According to DFT (LDA), a (110) slab of Ru2IrCuAl2 (P4/mmm) (8.4 Å film) (remark: doubtful: it includes the strain energy of another functional's geometry) has a surface energy σ of 2.41 J m⁻².
According to DFT-r2SCAN, Sc substituting for Ta in MgTiTa (P4/nmm) (1 in 8) has a density of states within about 0.4 eV of the Fermi energy of 0.952 states/eV per atom.
At the DFT-HSE06 level, a neutral Se monovacancy (V_Se) (next to 1 Pb and 5 Sn) in PbSn4Se5 (C2/m) (30-atom cell, from the pure elements) (remark: doubtful: it includes the strain energy of another functional's geometry) shows a defect formation enthalpy ΔHf of 2.12 eV.
At the r2SCAN+D3(BJ) level, LiTlCl4 (C2/m) shows an E_form of -1.33 eV/atom.